Computed values

ωB97X-D3(BJ) gives gaseous In(Me-amd)⁺ (doublet, cation of: (N,N'-dimethylacetamidinato)indium) a ZPVE of 3.524 eV.

RPBE on rescaled PBEsol geometries gives a free-standing (110) slab, 0.8 nm thick, of cobalt monoaluminide (CoAl) (Pm-3m, no. 221) (slab of 4 atomic layers, ordered N adlayer (8.9 atoms/nm²) on the top surface) (remark: not checked against measurements) a nitrogen adsorption energy ΔE_ads per adatom (referenced to ½ N2, negative if favorable, without zero-point correction) of 0.54 eV.

r²SCAN ΔSCF on r²SCAN+rVV10 geometries predicts that an O atom (in C5H13O2Si; bonded to C and Si) of reacted Si(nPr)(OMe)3 (split into C5H13O2Si (on Mo) and CH3O (on Mo)) on bare Mo(110) (coverage 0.65 per nm²) (remark: not checked against measurements; other products may be lower) has a core-level O 1s binding-energy shift (relative to O bonded to C and Si in gaseous Si(nPr)(OMe)3, after adding the adsorbate-free surface's work function) of -0.90 eV, an initial-state part of the O 1s shift (relative to O bonded to C and Si in gaseous Si(nPr)(OMe)3, after adding the adsorbate-free surface's work function) of 1.30 eV and a final-state (screening) part of the O 1s shift (relative to O bonded to C and Si in gaseous Si(nPr)(OMe)3, after adding the adsorbate-free surface's work function) of -2.20 eV.

transition-state theory on RPBE//r²SCAN+rVV10 predicts that the reaction NH3(g) → NH2* + H* (dissociative adsorption; NH2 goes to the Al adatom and H to the N rest atom) at an adatom and the nearest rest atom (bare Al and bare N) on clean AlN(000-1) surface with aluminum adatoms in a (2×2) arrangement (surface cell area 1.00 nm²) (remark: r2SCAN+rVV10 missed its lab check on barriers) has a log10 of the surface reaction rate constant in s⁻¹, starting from the adsorbed state, at 1100 °C of 10.5, a log10 of the surface reaction rate constant in s⁻¹, starting from the adsorbed state, at 1350 °C of 10.7 and a log10 of the surface reaction rate constant in s⁻¹, starting from the adsorbed state, at 1600 °C of 10.8.

LDA + Kubo-Greenwood on PBEsol geometries predicts that randomly distributed substitutional O on N sites in tantalum heminitride (Ta2N) (P-3m1, no. 164) (12.1 defects per 100 lattice sites, i.e. 36% of the N sublattice, static lattice, directionally averaged) (remark: not checked against measurements; the extrapolation to zero broadening is over 20% unsure; a cell changed shape, which a film might not allow) has a residual electrical resistivity of 18.9 uOhm cm and a concentration-normalised residual resistivity of the defects of 1.6 μΩ cm per % of sites.

rev-vdW-DF2 gives the elementary step AlH(CH3)* + * → Al(CH3)* + H* on RuAl(100) with Al termination (remark: this method puts whole depositions too far uphill) an energy change of the surface reaction, each species adsorbed on its own of 0.69 eV.

HSE06 on r²SCAN geometries predicts that an O atom (bonded to 2 In, 1 Ga and 1 Zn; 2.41 Å from the defect) at an O vacancy (charge 0; the missing O was bonded to 2 In, 1 Ga and 1 Zn; nearest metals Ga at 2.0 Å, Zn at 2.5 Å, In at 2.6 Å, In at 2.9 Å and Zn at 3.3 Å) in low-density amorphous InGaZnO4 (4.75 g/cm³) (remark: such values missed their lab check; a learned potential made the glass) has a ¹⁷O NMR quadrupolar coupling parameter C_Q of -3.30 MHz.

PBEsol predicts that a periodic stack of TiO2 and SnO2 (100) layers sharing one rutile lattice (2 and 2 cation planes in turn, stress-free, space group Pc, the ideal rutile cell's axes, single domain at 0 K and fixed strain) (remark: the same calculation in r2SCAN+rVV10 missed its lab check; the cell is polar, so this may be a frozen ferroelectric's response; undoped rutile TiO2 comes out much too soft) has a mean static relative permittivity of 30.0, a static k value (out of plane) of 21.8, a static relative permittivity along the a axis of 21.8, a zero-frequency dielectric constant for E ∥ b of 32.2 and an εc(0) of 36.1.

optB88-vdW//rev-vdW-DF2 predicts that Ru(CH3)(CO)(a) → Ru(CH3)(a) + CO(a) on the ruthenium (0001) surface (remark: the same calculation in rev-vdW-DF2 missed its lab check) has an activation energy from the adsorbed reactant of 0.31 eV.

LAK + Boltzmann transport with a constant mean free path predicts that TaOsTe4 (Pmn21, no. 31) (relaxed using the r2SCAN functional, a the shortest axis and c the longest) (remark: not checked against measurements; without dispersion, so weakly bound layers or chains may lie too far apart) has a relative resistivity change in a transverse magnetic field (orbital effect, averaged over three axes, B times mean free path of 100 T nm) of 2.4 %, a relative resistivity change in a transverse magnetic field (orbital effect, averaged over three axes, B times mean free path of 1000 T nm) of 100 %, a relative resistivity change from orbital motion in a longitudinal magnetic field, averaged over three axes at Bℓ = 100 T nm of 0.72 % and a relative resistivity change from orbital motion in a longitudinal magnetic field, averaged over three axes at Bℓ = 1000 T nm of 13 %.

r2SCAN predicts that Co migration by the interstitial mechanism in MoP (P-6m2) (remark: not checked against measurements) has a migration barrier Em (∥ [001]) of 1.97 eV, an upper bound on the 3D migration barrier of 3.37 eV and a transition-state solution energy of Co, highest saddle, vs. elemental bulk Co of 4.56 eV.

r2SCAN gives an In atom (neighbours O at 2.08, 2.11, 2.11, 2.24, 2.29 and 2.52 Å; nearest metal Ga at 3.18 Å; 2.52 Å from the defect) at interstitial H (charge +1; as a hydroxyl; nearest metals In at 2.5 Å, In at 2.6 Å, In at 2.7 Å, In at 2.9 Å and In at 3.1 Å) in amorphous In-Ga-Zn-O (In:Ga:Zn = 10:1:1) (remark: such values missed their lab check, which had only other elements; a learned potential made the glass; includes a lasting rearrangement of the glass) a quadrupole coupling constant C_Q of ¹¹⁵In of -246 MHz and an asymmetry parameter η of the electric field gradient tensor of 0.55.

LDA gives ferroelectric orthorhombic (Pca2_1) HfO2 with 1.56% uncompensated oxygen vacancies (per O site) ((111) film, ε_biaxial = -2%, Hf32O63 per cell) (remark: not checked against measurements) a unit-cell dimension a of 5.134 Å, a b-axis lattice parameter of 4.939 Å and a lattice constant c of 4.956 Å.

HSE06 on r²SCAN geometries gives an In atom (bonded to 6 O at 2.04 to 2.33 Å) in amorphous In-Ga-Zn oxide (In:Ga:Zn = 2:3:1) (defect-free, quenched sample 1) (remark: such values missed their lab check, which had only other elements; a learned potential made the glass; the sign means little, as η is near 1) a quadrupole coupling constant C_Q of ¹¹⁵In of -171 MHz.

PBE0-D3(BJ)//ωB97X-D3(BJ) gives the gas-phase bond fission of Si(SiH3)F yielding Si(SiH3) + F (remark: not checked against measurements) a bond dissociation energy D_0 of 5.77 eV.

ωB97M-V//ωB97X-D3(BJ) gives the gas-phase dissociation La(iPr-fmd)⁺ (rearranged) → La⁺ + iPr-fmd (iPr-fmd: N,N'-diisopropylformamidinato) (remark: not checked against measurements; an atom's spin-orbit lowering may be too small) a ΔE_diss(0 K) of 5.40 eV.

RPBE gives oxygen vacancy (V_O) in the vicinity of the Si4O5N2/Si(001) interface (4.7 Å into the amorphous Si4O5N2 from interface 1, total charge 0, reaction: among the atoms of Si-Si + H2, a step that breaks H-H and forms Si-H and Si-H) (remark: one path at one site in one model; may include a change elsewhere in the stack; not checked against measurements) an EFS − EIS of -2.20 eV.

r2SCAN predicts that Fe on Si's site in 3C-SiC (F-43m) has a nearest-neighbour distance dNN of Fe (neighbour: C), charge +2 of 1.88 Å, an iron displacement from the lattice site in the +2 charge state of 0.01 Å, a nearest-neighbour distance dNN of Fe (neighbour: C), charge -1 of 2.00 Å and an iron displacement from the lattice site in the -1 charge state of 0.00 Å.

TASK on r²SCAN+rVV10 geometries predicts that a wurtzite AlN(0001) film sandwiched between two W(110) electrodes under short-circuit boundary conditions (film: 6 cation layers, single domain, electrodes: BCC W strained to film, interfaces: abrupt) (remark: not checked against measurements; the film is so thin that its interfaces distort its middle) has an out-of-plane electric field E_film (negative if opposed to the polarization P) of 7.3 MV/cm.

r²SCAN+rVV10 gives single-layer NbOCl2 with the NbOI2-type structure (at -2% strain along the halogen-bridged axis with the other axis held, uniform polarization reversal at fixed lattice, s is the path length over all atoms) (remark: not checked against measurements) an energy relative to the start at s = 0.04 Å of 2.8 meV per 8-atom cell, an energy relative to the start at s = 0.1 Å of 13.9 meV per 8-atom cell, an energy relative to the start at s = 0.15 Å of 22.4 meV per 8-atom cell, an energy relative to the start at s = 0.22 Å of 13.7 meV per 8-atom cell and an energy relative to the start at s = 0.27 Å of 11.1 meV per 8-atom cell.

r²SCAN-D4/SMD//B3LYP-D4 with no outer waters predicts that the aqueous conversion of [Ru(SO4)2(H2O)4]⁻ (octahedral, doublet, ligand bound by 2 sulfuryl O) to [Ru(SO4)2(H2O)3]⁻ (octahedral, doublet, ligand bound by 3 sulfuryl O) (balanced by liquid water; ligand, in any protonation state: sulfate) (remark: not checked against measurements) has a Gibbs energy change under standard-state conditions at 25 °C of 20.3 kJ mol⁻¹.

PBEsol predicts that polar orthorhombic (Pca21) HfO2 with Ce on 12.5% of the cation sites, with the dopants filling adjacent cation planes in turn, normal to the polar phase's a axis (stress-free, Hf28Ce4O64 cell, uniform polarization reversal through the tetragonal structure) (remark: not checked against measurements; the tetragonal structure is no minimum here, so the path may pass by others) has a polarisation switching barrier of 54.3 meV per formula unit, an energy of the switched state referenced to the as-built state, dopants staying on the same sites of -0.1 meV per formula unit and a switched charge density along c divided by two (Ps) of 50.6 μC/cm2.

PBEsol predicts that a P_O center in monoclinic gallium sesquioxide (threefold-coordinated O site (two tetrahedral Ga neighbors), +1 charge state, P relaxed off-site) has a minimum principal value of the onsite force-constant tensor Φii of the phosphorus atom of 21.0 eV/Å², an on-site force constant of P along the intermediate principal axis of 22.4 eV/Å² and a P self-force constant along the stiffest principal axis of 24.6 eV/Å².

PBEsol predicts that Gd-doped polar orthorhombic HfO2 (Pca2₁) with Gd on 6.25% of cation sites and charge-compensating vacancies on 1.56% of O sites ((111) epitaxial film, 0% biaxial strain, alloy modeled by one Hf30Gd2O63 SQS) (remark: not checked against measurements) has a unit-cell dimension a of 5.242 Å, a b-axis lattice parameter of 5.038 Å and a lattice constant c of 5.080 Å.

r²SCAN + Landauer transport predicts that the asymmetric 59° (-9 3 4)/(7 -1 -16) GB in C11b-MoSi2 (remark: this method missed its lab check on pure metals' clean boundaries; sensitive to the cell, as the crystal has few channels; a form of nearly equal energy has another resistance) has an areal resistance of 20.9 fΩ m², an average probability that an electron coming from the (-9 3 4) grain is reflected of 70.5 %, an average probability that an electron coming from the (7 -1 -16) grain is reflected of 74.7 % and a Landauer conductance per unit area of 0.03469 ×10¹⁵ S/m².

PBE0-D3(BJ)//ωB97X-D3(BJ) predicts that the gas-phase dissociative electron attachment e⁻ + AuMe(CO) → Au(CO) + CH3⁻ (remark: not checked against measurements) has a thermodynamic threshold (T = 0 K) of 3.47 eV.

ωB97M-V//ωB97X-D3(BJ) predicts that gas-phase SiCl2(NH2)2 fragmentation yielding SiCl2(NH2) and NH2 (remark: not checked against measurements) has a bond dissociation energy D_0 of 4.82 eV.

rev-vdW-DF2 gives TaNI adsorbed on the nitrogen-terminated (10-11) face of epsilon-phase TaN a sum of net atomic Bader charges over the adsorbate of 0.03 e, a work function change upon adsorption at one adsorbate per 1.12 nm² of 0.29 eV and a highest unscaled harmonic adsorbate frequency ω_max of 683 cm⁻¹.

rev-vdW-DF2 gives Cl elimination from adsorbed cyclo[CH(SiCl)CHCHCHCH] to adsorbed cyclo[CH(Si)CHCHCHCH] plus adsorbed Cl on the Si-terminated Mo3Si(110) surface a Cl-Si bond length in the transition state (breaking bond) of 2.37 Å, a transition-state imaginary-mode wavenumber with immobile slab atoms, sign dropped of 20 cm⁻¹, a net adsorbate charge at the transition state from Bader analysis of -0.39 e and a ZPE difference between transition state and initial state of 0.03 eV.

r2SCAN gives a Si_i center in hexagonal lanthanum sesquioxide a QTAIM charge of the Si atom with the defect in the +4 charge state of 3.27 e, a QTAIM charge of the Si atom with the defect in the +2 charge state of 1.90 e and a QTAIM charge of the Si atom with the defect in the 0 charge state of 0.79 e.

rev-vdW-DF2//r²SCAN+rVV10 predicts that the reaction HfCp(NMe2)3 → Hf(C5H5)(NMe2)2* + NMe2* (HfCp(NMe2)3 = (cyclopentadienyl)tris(dimethylamido)hafnium) at a full inhibitor layer of benzaldehyde (bound by benzaldehyde → C7H5O* + ½ H2; 2.0 per nm²) on pristine W(110) (1.48 nm² surface unit cell) (remark: not checked against measurements; from a constrained structure, not a true saddle; the inhibitors move aside, over an unknown barrier) has a transition-state level, with the zero of energy at the separated reactants of 2.46 eV, an activation energy from the adsorbed state of 3.27 eV and an increase in TS energy caused by the inhibitor, relative to the uninhibited surface, each at its best site of 4.84 eV.

r2SCAN predicts that Pca2₁ Hf0.5Zr0.5O2 with 6.25% Sn on the cation sites (stress-free, one Hf15Zr15Sn2O64 SQS, most favourable unconstrained ferroelectric reversal path identified in a cell of 32 f.u.) (remark: not checked against measurements) has a polarisation switching barrier of 61.6 meV per formula unit.